Simulation summary

crystal & case & method & remark & result \\
\hline
As(OH)$_{2}$⁺ + O + 2e⁻ channel in electron ionization of gaseous AsO(OH)$_{2}$ & - & PBE0-D3(BJ)//ωB97X-D3(BJ) & not checked against measurements & thermochemical threshold at 0 K 11.13 eV \\
F at an interstitial site in amorphous In-Ga-Zn oxide (In:Ga:Zn = 1:4:1 at. ratio) & charge -1, as a fluoride ion, with F bonded to Ga at 1.84 Å, Zn at 2.44 Å & r²SCAN & a learned potential made the glass & highest harmonic vibrational frequency of the defect atoms (host fixed) 495 cm-1; Bader charge q$_{Bader}$ of that F -0.80 e \\
benzaldehyde adsorbed on amorphous SiO2 with 4.1 Si-CH3 per nm² & coverage 0.69 per nm², intact & rev-vdW-DF2//r²SCAN+rVV10 & not checked against measurements; one small patch, and a learned potential made the glass; at best metastable, as a reacted form is lower in r2SCAN+rVV10 & adsorption energy E$_{ads}$ (negative = exothermic) -0.64 eV \\
a shorted capacitor of wurtzite Al0.67Sc0.33N (0001) between Pt(111) electrodes & 6 cation planes thick, ordered alloy with zigzag chains of the rarer cation, fcc Pt strained to fit the film, abrupt single-domain model & spin-polarized r²SCAN+rVV10 on geometries relaxed without spin & the same calculation in HSE06 missed its lab check; the film is so thin that its interfaces distort its middle & n-type Schottky barrier with polarisation pointing away from the interface 1.99 eV; electron barrier Φ$_{e}$ at the interface with positive bound polarization charge 2.19 eV; depth of the valence-band maximum below the electrode Fermi level (P away from the interface) 1.37 eV; E$_{F}$ − E$_{V}$ at the interface that the polarisation points towards 1.16 eV \\
(110) surface of molybdenum with a 2×1 superstructure of oxygen in threefold hollows at half-monolayer coverage & O atom (in C5MoO5; bonded to C; 3.4 Å above the adsorbate-free surface's top heavy atom) of reacted Mo(CO)6 (split into C5MoO5 (on Mo and O) and CO (on Mo)), coverage 0.89 per nm² & r²SCAN on r²SCAN+rVV10 geometries & other products may be lower & Bader charge on O in the ground state -1.12 e; Bader charge of O with the core hole (hole charge included) -0.71 e; adsorbate Bader electron gain in the core-hole state (overstates charge transfer) 0.82 \\
single Cu adatom on Cu(111) with 25% of the surface-layer atoms replaced by Ti & - & transition-state theory on RPBE with r²SCAN+rVV10's prefactor & not checked against measurements; the added element's arrangement is assumed & hop frequency per pathway in the easiest direction at 25 °C 1.7e+07 s⁻¹; hop frequency per pathway in the easiest direction at 100 °C 1.9e+08 s⁻¹; hop frequency per pathway in the easiest direction at 250 °C 2.9e+09 s⁻¹; hop frequency per pathway in the easiest direction at 400 °C 1.3e+10 s⁻¹ \\
free-standing (011) slab of nonpolar orthorhombic (Pbcn) HfO$_{2}$ with 12 cation layers & indexed on a 4.9 × 5.7 × 5.2 Å cell, bare & r²SCAN+rVV10 & not checked against measurements & surface formation energy (mean of both faces) 2.1 J m⁻²; relative energy with the bulk monoclinic (P21/c) phase set to zero 526.9 meV per cation; E(parent bulk) − E(monoclinic P21/c bulk) 120.4 meV per cation; unsigned vacuum potential jump ΔV$_{vac}$ between opposite faces 0.00 eV \\
Al(CH3)Cl2 adsorbed on Rh(111) & - & r²SCAN+rVV10//rev-vdW-DF2 & the same calculation in rev-vdW-DF2 missed its lab check on binding energies; the slab's lower magnetic state isn't used & adsorption Gibbs free energy ΔG$_{ads}$(T, p) at T = 200 °C and p = 10 Pa, harmonic approximation -1.14 eV; adsorption Gibbs free energy ΔG$_{ads}$(T, p) at T = 300 °C and p = 10 Pa, harmonic approximation -0.88 eV; adsorption Gibbs free energy ΔG$_{ads}$(T, p) at T = 400 °C and p = 10 Pa, harmonic approximation -0.62 eV \\